Calculations on Ca on Ge's site in diamond-cubic Ge (Fd-3m) with DFT-HSE06 yield a closest calcium–germanium distance, charge state 0 of 2.73 Å, a Δr(Ca) from the lattice site, q = 0 of 1.29 Å, a closest calcium–germanium distance, charge state -1 of 2.78 Å, a Δr(Ca) from the lattice site, q = -1 of 1.22 Å, a closest calcium–germanium distance, charge state -2 of 2.81 Å and a Δr(Ca) from the lattice site, q = -2 of 1.22 Å.